DFT results

When the gas-phase dissociative electron attachment e⁻ + Mo(NtBu)Br2 → MoBr2⁻ + NtBu is calculated with ωB97M-V//ωB97X-D3(BJ) (remark: not checked against measurements), the thermochemical threshold energy at 0 K is 2.20 eV.
We ran B2GP-PLYP-D3(BJ)//ωB97X-D3(BJ) on the gas-phase dissociative electron attachment e⁻ + Co(CO)(NO)(SMe2) → Co(CO)(NO)⁻ + Me2S (remark: not checked against measurements) and found that its thermochemical threshold energy at 0 K is 0.03 eV.
We ran r2SCAN-D4//ωB97X-D3(BJ) on electron-impact dissociative attachment of InH2I gas forming InH2 and I⁻ (remark: not checked against measurements) and found that its thermochemical threshold energy at 0 K is 0.03 eV.
When the gas-phase dissociative ionization e⁻ + CH2FCl → CHFCl⁺ + H + 2 e⁻ is calculated with r2SCAN-D4//ωB97X-D3(BJ), the thermochemical threshold energy at 0 K is 12.47 eV.
We ran ωB97M-V//ωB97X-D3(BJ) on the gas-phase ion-pair process e⁻ + HfCl(NH2)3 → HfCl(NH2)2⁺ + NH2⁻ + e⁻ (remark: not checked against measurements) and found that its thermochemical threshold energy at 0 K is 10.40 eV.
When the gas-phase ion-pair formation e⁻ + Ta(NtBu)Br → Ta(NtBu)⁺ + Br⁻ + e⁻ is calculated with ωB97M-V//ωB97X-D3(BJ) (remark: not checked against measurements; a ground state's spin is unsure; spin-contaminated), the thermochemical threshold energy at 0 K is 7.45 eV.
We ran ωB97M-V//ωB97X-D3(BJ) on the electron-induced ion-pair dissociation of gaseous GaCl2(OSiH3) into the GaCl2⁻ anion and a rearranged SiH3O⁺ cation (remark: not checked against measurements) and found that its thermochemical threshold energy at 0 K is 7.36 eV.
When electron-impact dissociative attachment of MgClBr gas forming MgCl and Br⁻ is calculated with CCSD(T)//ωB97X-D3(BJ) (remark: not checked against measurements), the thermochemical threshold energy at 0 K is 0.85 eV.
When the gas-phase ion-pair formation e⁻ + MgCpBr → MgBr⁺ + Cp⁻ + e⁻ is calculated with PBE0-D3(BJ)//ωB97X-D3(BJ) (remark: not checked against measurements), the thermochemical threshold energy at 0 K is 9.44 eV.
We ran CCSD(T)//ωB97X-D3(BJ) on fragmentation of a free ReH molecule into atomic rhenium and the H⁻ anion upon electron capture (remark: not checked against measurements) and found that its thermochemical threshold energy at 0 K is 1.29 eV.
When the gas-phase dissociative ionization e⁻ + Hf(OMe)2 → Hf(OMe)⁺ + OCH3 + 2 e⁻ is calculated with CCSD(T)//ωB97X-D3(BJ) (remark: not checked against measurements; spin-contaminated), the thermochemical threshold energy at 0 K is 11.41 eV.
We ran B2GP-PLYP-D3(BJ)//ωB97X-D3(BJ) on the electron-induced ion-pair dissociation of gaseous SnCl3(NSi2H6) into the SnCl3⁻ anion and a rearranged NSi2H6⁺ cation (remark: not checked against measurements) and found that its thermochemical threshold energy at 0 K is 5.01 eV.
When the gas-phase dissociative electron attachment e⁻ + SiEt(OMe) → Si(OMe) + C2H5⁻ is calculated with ωB97M-V//ωB97X-D3(BJ) (remark: not checked against measurements), the thermochemical threshold energy at 0 K is 3.25 eV.
We ran r2SCAN-D4//ωB97X-D3(BJ) on the gas-phase dissociative ionization e⁻ + ZrCl2(OMe)2 → ZrCl2(OMe)⁺ + OCH3 + 2 e⁻ (remark: not checked against measurements) and found that its thermochemical threshold energy at 0 K is 11.82 eV.
We ran ωB97M-V//ωB97X-D3(BJ) on the gas-phase dissociative electron attachment e⁻ + SiCl3(NHtBu) → SiCl3 + NHtBu⁻ (remark: not checked against measurements) and found that its thermochemical threshold energy at 0 K is 3.82 eV.
We ran B2GP-PLYP-D3(BJ)//ωB97X-D3(BJ) on Cl⁺ fragment ion production via e⁻ + GaCl2(OCH2CF3) → GaCl(OCH2CF3) + Cl⁺ + 2e⁻ in the gas phase (remark: not checked against measurements) and found that its thermochemical threshold energy at 0 K is 17.07 eV.